{"compound": "Cu (111), bare", "system": "full inhibitor layer of 1,3-dimethylimidazol-2-ylidene (bound by IMe → C5H7N2* + ½ H2), lateral cell area 1.48 nm², 3.4 molecules per square nanometre", "method": "optB88-vdW//r2SCAN+rVV10", "remark": "r2SCAN+rVV10 missed its lab check on layers' densities and losses", "mean per-molecule reaction energy (ΔE) [eV]": -0.81, "ΔE_rxn for re-adsorbing the most weakly bound molecule [eV]": -0.43}
{"compound": "W (110), bare", "system": "full inhibitor layer of N,N-dimethylaniline (bound by PhNMe2 → C8H10N* + ½ H2), lateral cell area 1.48 nm², 2.0 molecules per square nanometre", "method": "rev-vdW-DF2//r2SCAN+rVV10", "remark": "r2SCAN+rVV10 missed its lab check on layers' densities and losses", "mean per-molecule reaction energy (ΔE) [eV]": -2.71, "ΔE_rxn for re-adsorbing the most weakly bound molecule [eV]": -2.25}
{"compound": "non-crystalline SiO2 with 4.1 surface OH groups per square nanometer", "system": "full inhibitor layer of (dimethylamino)dimethyl(3,3,3-trifluoropropyl)silane (bound by SiMe2(C2H4CF3)(NMe2) + H* → SiC5H10F3* + C2H7N), lateral cell area 1.45 nm², 2.1 molecules per square nanometre", "method": "HSE06-D3(BJ)//r2SCAN+rVV10", "remark": "r2SCAN+rVV10 missed its lab check on layers' densities and losses; one patch of a glass that a learned potential made; the slab has a lower form", "mean per-molecule reaction energy (ΔE) [eV]": -1.17, "ΔE_rxn for re-adsorbing the most weakly bound molecule [eV]": -1.26}
{"compound": "Mo (110), bare", "system": "full inhibitor layer of octylphosphonic acid (bound by OctPO3H2 → PC8H18O3* + ½ H2), lateral cell area 1.54 nm², 5.9 molecules per square nanometre", "method": "optB88-vdW//r2SCAN+rVV10", "remark": "r2SCAN+rVV10 missed its lab check on layers' densities and losses", "mean per-molecule reaction energy (ΔE) [eV]": -3.26, "ΔE_rxn for re-adsorbing the most weakly bound molecule [eV]": -2.55}